Simulation summary

r²SCAN+rVV10 gives NaLi2Al3Sb2Te2Br2 (space group Pmc21) a shear modulus μ of 10 GPa and a modulus of elasticity in tension of 27 GPa.
r²SCAN+rVV10 predicts that Cs5LiY6Se12 (space group P321) has a shear modulus μ of 20 GPa and a modulus of elasticity in tension of 49 GPa.
r²SCAN gives TiAgAl (space group P2/m) a shear modulus μ of 52 GPa and a modulus of elasticity in tension of 135 GPa.
r²SCAN+rVV10 predicts that beryllium selenide (space group P63mc) has a shear modulus μ of 57 GPa and a modulus of elasticity in tension of 138 GPa.
r²SCAN gives Sc3Hf5N8 (space group R-3m) a shear modulus μ of 187 GPa and a modulus of elasticity in tension of 451 GPa.
r²SCAN predicts that tricopper arsenide (space group P63/mmc) has a shear modulus μ of 29 GPa and a modulus of elasticity in tension of 81 GPa.
r²SCAN gives RbMg6(BF4)F12 (space group P21/m) a shear modulus μ of 27 GPa and a modulus of elasticity in tension of 68 GPa.
r²SCAN predicts that LiZn2AlS4 (space group Pc) has a shear modulus μ of 29 GPa and a modulus of elasticity in tension of 76 GPa.
r²SCAN gives ZnGaPS (space group R3m) a shear modulus μ of 47 GPa and a modulus of elasticity in tension of 118 GPa.
r²SCAN gives PdAu6In (space group I4/mmm) a shear modulus μ of 26 GPa and a modulus of elasticity in tension of 72 GPa.
r²SCAN predicts that Ag2Ru2O7 (space group Fd-3m) has a shear modulus μ of 87 GPa and a modulus of elasticity in tension of 223 GPa.
r²SCAN+U predicts that La6W7O30 (space group R-3) has a shear modulus μ of 57 GPa and a modulus of elasticity in tension of 147 GPa.
r²SCAN gives Rb2HfO2(O2) (space group C2/c) a shear modulus μ of 19 GPa and a modulus of elasticity in tension of 51 GPa.
r²SCAN+rVV10 predicts that Zr2Be17 (space group R-3m) has a shear modulus μ of 152 GPa and a modulus of elasticity in tension of 329 GPa. In the lab, it shows a Young's modulus of 310 GPa (266 K).
GGA-PBEsol predicts that AcNi2As2 (space group Pnma) has a shear modulus μ of 51 GPa and a modulus of elasticity in tension of 133 GPa.
r²SCAN gives CoPt2 (space group P-3m1) a shear modulus μ of 91 GPa and a modulus of elasticity in tension of 241 GPa.